| compound | symmetry | method | remark | ΔEf [eV atom⁻¹] | measured |
|---|---|---|---|---|---|
| Pt2Ge3 | P-3m1, trigonal | WC | doubtful: it includes the strain energy of another functional's geometry | -0.25 | - |
| CuBSi | P63/mmc | DFT (PBEsol) | - | 0.39 | - |
| Cd2AsCl | P3m1, trigonal | PET-OMAD-S+D3(BJ) (machine-learned potential) | - | -0.26 | - |
| Hg6SSe2Te3 | P3m1 | DFT (PBEsol) | - | -0.18 | - |
| CsKSnCl6 | P42/mmc | MACE-MPA-0 (machine-learned potential) | - | -1.62 | - |
| AgCu2Al | P3m1, trigonal | SevenNet-l3i5 (machine-learned potential) | - | -0.08 | - |
| ordered Si2.5Ge0.5C2 | R3m, rhombohedral | rev-vdW-DF2 | - | -0.03 | - |
| TiTaSiGe | Pmn21 | DFT (r2SCAN) | doubtful: it includes the strain energy of another functional's geometry | -0.32 | - |
| ordered SnSe0.4Te0.6 | R-3m, rhombohedral | DFT (r2SCAN) | - | -0.31 | - |
| Pb4Sn3Te7 | C2/m, monoclinic | MS2 | doubtful: it includes the strain energy of another functional's geometry | -0.31 | - |
| CoCuNi | P3m1 | DFT (PBEsol) | - | 0.06 | - |
| RuIr2TaO8 | Cmm2, orthorhombic | revPBE | doubtful: it includes the strain energy of another functional's geometry | -1.28 | - |
| TlInS3 | R3m, rhombohedral | PBE+D3(BJ) | - | -0.41 | - |
| TiPd2Zn | Fm-3m | MS2 | doubtful: it includes the strain energy of another functional's geometry | -0.60 | - |
| KFeHf2F11 | Cm, monoclinic | PBE+U | - | -3.75 | - |
| In2GaTlSb4 | Pm | DFT (PBE) | doubtful: it includes the strain energy of another functional's geometry | -0.06 | - |
| WPdGe | P4/nmm, tetragonal | DFT (LDA) | doubtful: it includes the strain energy of another functional's geometry | 0.00 | - |
| Zn3GeO4 | R3m, rhombohedral | vdW-DF | doubtful: it includes the strain energy of another functional's geometry | -1.39 | - |
| Ag2CoSn | Fm-3m, cubic | DFT (r2SCAN) | doubtful: it includes the strain energy of another functional's geometry | 0.46 | - |
| Y3Au4 | R-3, rhombohedral | DFT (r2SCAN) | - | -0.95 | - |
| Na2Si2O5 | P4/mmm, tetragonal | AM05 | doubtful: it includes the strain energy of another functional's geometry | -2.19 | Na2Si2O5 (phase not stated): formation enthalpy -595.4 kcal/mol (298 K) |
| Hf2GeSiO8 | I-4m2 | DFT (r2SCAN) | doubtful: it includes the strain energy of another functional's geometry | -3.19 | - |
| TlCr5O8 | Pmna, orthorhombic | PBE+U | - | -1.93 | - |
| zincblende MgSe | - | rSCAN | - | -1.47 | MgSe (NaCl type (B1), Fm-3m): formation enthalpy -272 kJ/mol (298 K) |
| VSnSe4 | P-3m1 | DFT (PBE) | doubtful: it includes the strain energy of another functional's geometry | -0.41 | - |
| PtAg | P6_3/mmc, hexagonal | MACE-MPA-0 (machine-learned potential) | - | -0.04 | - |
| NiGe | P2_13, cubic | DFT (PBE) | doubtful: it includes the strain energy of another functional's geometry | -0.14 | - |
| YSc3InN5 | R3m, rhombohedral | PET-MAD-S 1.6 (machine-learned potential) | - | -1.70 | - |
| Co2PdNi | Cmmm, orthorhombic | revTPSS | doubtful: it includes the strain energy of another functional's geometry | 0.08 | - |
| HfMn | P-6m2, hexagonal | DFT (PBEsol) | not the ground state | 0.36 | - |
| Mg2Cd2SeTe3 | Amm2, orthorhombic | PET-MAD-S 1.6 (machine-learned potential) | - | -0.89 | - |
| Al4Zr3C6 | R-3m, rhombohedral | DFT (PBE) | doubtful: it includes the strain energy of another functional's geometry | -0.50 | - |